Simulation summary

crystal, system, theory, remark, "E_bind(H) referenced to H interstitial 8.4 Å deep in Si0.5Ge0.5, EF at valence-band maximum of Si0.5Ge0.5, positive for binding [eV]", "energy to release H into an interstitial site 8.4 Å into Si0.5Ge0.5, Fermi level mid-gap in Si0.5Ge0.5 [eV]", "energy gained by moving H from an interstitial site 8.4 Å into Si0.5Ge0.5 to the bound site, EF at the conduction-band edge of Si0.5Ge0.5 [eV]"
SiO2 on Si0.5Ge0.5(001) strained to Si, "Si dangling bond (backed by two Si and one Ge, a model of the Pb1 centre) with added H near the interface, 1.0 Å into the Si0.5Ge0.5 from interface 1", DFT (r2SCAN), one site in one model; a lower structure may be missing; the same calculation in HSE06 missed its lab check, 2.48, 2.35, 2.03